We ran LDA on a neutral B interstitial in ScZr2C3 [I4/mmm] (30-atom cell, from the pure elements) and found that its formation energy is -0.10 eV.
We ran r²SCAN on a B-on-C substitution in vanadium aluminum carbide MAX phase (site fraction 1/8) and found that its electronic density of states near the Fermi level (within about 0.4 eV) is 0.522 states/eV per atom.
We ran GGA-PBEsol on GaAlNAs [R3m, rhombohedral] and found that its electronic density of states near the Fermi level (within about 0.4 eV) is 0.143 states/eV per atom.
We ran HSE06@PBE on the (11-20) facet of hexagonal gallium phosphide (15.3 Å thick film) and found that its electron affinity (EA) is 3.63 eV. When GaP (F-43m) is measured, the electron affinity is 4 eV (300 K).
When an Al-on-Zn substitution (9-fold site) in Zn5In [R32, rhombohedral] (site fraction 1/20) is calculated with GGA-PBE, the a-axis lattice constant is 4.616 Å, the c-axis length is 17.66 Å, the average bond length at the dopant site (9 nearest neighbors) is 2.847 Å and the relative change in mean atomic volume is 0.469 %.
When tungsten phosphide [P-6m2, hexagonal] is calculated with optB88-vdW, the electronic density of states near the Fermi level (within about 0.4 eV) is 0.372 states/eV per atom.
When the (110) facet of B2 PdIn (9.2 Å thick film) is calculated with GGA-PBEsol, the electronic density of states near the Fermi level (within about 0.2 eV) is 0.391 states/eV per atom.
When the (11-20) facet of lanthanum yttrium oxide [P3m1, trigonal] (3.8 Å thick film) is calculated with GGA-PBE, the IP is 4.45 eV.
When Cd2SeTe [P3m1] is calculated with PET-OMat-S (machine-learned potential), the bulk modulus K is 39 GPa.
When Ca10ZnCdO12 [C2/m, monoclinic] is calculated with mBJ (remark: doubtful), the harmonic average of the effective mass of holes over crystal directions is 1.450 m0.
When a sheet of In6Te3Se2S [Cm, monoclinic] (1-layer) is calculated with PBE+D3(BJ), the cleaving energy is 0.31 J/m2.
When ordered InAs0.25P0.75 [Amm2, orthorhombic] is calculated with PET-OMat-S+D3(BJ) (machine-learned potential), the formation energy is -0.18 eV/atom.